{"formula": "Ca1 Ir1 Sn1", "sg": "#189", "case": "(10-10) surface, d_slab = 6.2 Å", "xc": "MS0", "work function [eV]": 3.11}
{"formula": "Co2 Mn1 Ta1", "sg": "#225", "case": "(110) surface, d_slab = 6.2 Å", "xc": "r²SCAN", "work function [eV]": 4.69}
{"formula": "Al2 In1 Zn2", "sg": "#139", "case": "(100) surface, d_slab = 7.9 Å", "xc": "r²SCAN", "work function [eV]": 4.48}
{"formula": "Ga1 Rh1 Zn2", "sg": "#11", "case": "(010) surface, d_slab = 4.1 Å", "xc": "GGA-PBEsol", "work function [eV]": 4.41}